First-principles data

Calculations on BaCaNb2O6 [Fm-3m, No. 225] (same cell size and shape as BaSrNb2O6) with WC yield a density of electronic states g(E) within roughly 0.2 eV on either side of the Fermi level of 0.255 states/eV per atom.